Simulation summary

Calculations on interstitial hydrogen in amorphous indium tungsten zinc oxide (In:W:Zn = 3:1:2) (mean across O sites with 2 Zn in the first coordination shell) with r²SCAN (remark: a learned potential made the glass; not checked against measurements) yield an energy relative to the mean O site, charge state +1 of 0.20 eV.